Calculated properties

1. Ni3SnC [Pm-3m], compare: elements: BEEF-vdW BEEF-vdW formation energy 0.074 eV atom⁻¹, Bayesian error estimate for the energy of formation (BEEF-vdW) 0.115 eV atom⁻¹